AlPt3 (space group Pm-3m), Rh on the Al site, 1 in every 8 substituted by r²SCAN → density of states within about 0.4 eV of the Fermi level 0.770 states/eV per atom
Ca2FeIrO6 (space group C2/m), neutral vacant Fe site, 40-atom simulation cell by optPBE-vdW (remark: not the ground state; doubtful) → density of states within about 0.4 eV of the Fermi level 0.596 states/eV per atom, spin polarisation near the Fermi level 14.33 %, net spin moment of the cell 9.13 μB, largest spin moment on one atom 3.628 μB
Al8Fe4Sc (space group I4/mmm), neutral antisite Sc on the Fe sublattice, 26-atom simulation cell by r²SCAN → density of states within about 0.4 eV of the Fermi level 0.466 states/eV per atom, spin polarisation near the Fermi level -27.34 %, net spin moment of the cell 11.07 μB, largest spin moment on one atom 2.087 μB
MoNbSeTe3 (space group P3m1) by OFR2 → density of states within about 0.4 eV of the Fermi level 0.556 states/eV per atom, largest spin moment on one atom 0.001 μB
Sc9HfAl2 (space group P4/mmm), neutral Sc-on-Al antisite, 24-atom cell by GGA-PBEsol → density of states within about 0.4 eV of the Fermi level 1.352 states/eV per atom
V4GaC3 (space group P63/mmc) by TM → density of states within about 0.4 eV of the Fermi level 0.421 states/eV per atom
Ca2Cu4GeSi (space group P-3m1), Li on the Cu site (next to 3 Cu and 3 Si), 1 in every 16 substituted by r²SCAN → density of states within about 0.4 eV of the Fermi level 0.347 states/eV per atom
BMg2 (space group P-3m1), Al on the B site, 1 in every 18 substituted by HSE06 → density of states within about 0.4 eV of the Fermi level 0.259 states/eV per atom
HfSe2Te2Ti (space group P3m1), Sb on the Te site (site 1 of 4), 1 in every 12 substituted by optB88-vdW → density of states within about 0.4 eV of the Fermi level 0.428 states/eV per atom
AgBaPd (space group P-6m2), Pt on the Ag site, 1 in every 12 substituted by r2SCAN+D3(BJ) → density of states within about 0.4 eV of the Fermi level 0.339 states/eV per atom
Sn3Ti5 (space group P6_3/mcm), Bi on the Sn site, 1 in every 12 substituted by LDA → density of states within about 0.4 eV of the Fermi level 1.009 states/eV per atom
fcc Ir, substitutional Re, with 3.7% rhenium by GGA-PBEsol (remark: doubtful) → density of states within about 0.4 eV of the Fermi level 0.798 states/eV per atom
GeSiTa4 (space group P4/mcc) by rev-vdW-DF2 → density of states within about 0.4 eV of the Fermi level 0.594 states/eV per atom
IrLa2O2P2Rh (space group P-4m2), In on the Rh site, 1 in every 4 substituted by r²SCAN → density of states within about 0.4 eV of the Fermi level 0.381 states/eV per atom
In2SeTe (space group R-3m) by OFR2 → density of states within about 0.4 eV of the Fermi level 0.451 states/eV per atom
AuScZnZr (space group P4mm) by HSE06 → density of states within about 0.4 eV of the Fermi level 0.676 states/eV per atom
HfPt4Se10 (space group P-3m1), neutral vacant Se site (site 3 of 5), 45-atom simulation cell by r2SCAN+D3(BJ)-ATM → density of states within about 0.4 eV of the Fermi level 0.208 states/eV per atom
Ge5Si8Sn3 (space group Cm) by HSE06 → density of states within about 0.4 eV of the Fermi level 0.043 states/eV per atom
AlMg3Pd4 (space group I4/mmm) by BEEF-vdW → density of states within about 0.4 eV of the Fermi level 0.383 states/eV per atom
Pt8AgPd3Ge4 (space group Cm) by r2SCAN+D3(BJ) → density of states within about 0.4 eV of the Fermi level 0.310 states/eV per atom, energy of mixing from Pt2PdGe and Pt2AgGe in the C2/m structure 1.574 meV/atom
CCrMoSi2Y2 (space group Cm), W on the Cr site, 1 in every 4 substituted by r2SCAN+rVV10 → density of states within about 0.4 eV of the Fermi level 0.353 states/eV per atom
Mg7Sb (space group P-6m2), neutral vacant Mg site (site 1 of 3), 48-atom simulation cell by LDA (remark: doubtful) → density of states within about 0.4 eV of the Fermi level 0.403 states/eV per atom
GeNi5 (space group Cmme) by HSE06 → density of states within about 0.4 eV of the Fermi level 0.370 states/eV per atom, spin polarisation near the Fermi level -28.02 %, largest spin moment on one atom 0.916 μB
AsHfPTi (space group P6_3mc), Te on the P site, 1 in every 8 substituted by r2SCAN+rVV10 → density of states within about 0.4 eV of the Fermi level 0.370 states/eV per atom